{"compound": "ZrInBi", "space_group": "I4/mmm, no. 139", "method": "r2SCAN+rVV10", "volume-normalised absorption cross-section of a small spherical particle in water over 400–700 nm [μm²/μm³]": 12, "volume-normalised absorption cross-section of a small spherical particle in water over 700–1350 nm [μm²/μm³]": 4.9}
{"compound": "NbV2Ir3", "space_group": "P4/mmm, no. 123", "method": "DFT-r2SCAN", "volume-normalised absorption cross-section of a small spherical particle in water over 400–700 nm [μm²/μm³]": 7.8, "volume-normalised absorption cross-section of a small spherical particle in water over 700–1350 nm [μm²/μm³]": 4.4}
{"compound": "Pt8In2Bi", "space_group": "P4/mmm, no. 123", "method": "DFT-r2SCAN", "volume-normalised absorption cross-section of a small spherical particle in water over 400–700 nm [μm²/μm³]": 13, "volume-normalised absorption cross-section of a small spherical particle in water over 700–1350 nm [μm²/μm³]": 2.7}
{"compound": "CaPtAuAl5", "space_group": "Imm2, no. 44", "method": "DFT-r2SCAN", "volume-normalised absorption cross-section of a small spherical particle in water over 400–700 nm [μm²/μm³]": 13, "volume-normalised absorption cross-section of a small spherical particle in water over 700–1350 nm [μm²/μm³]": 5.2}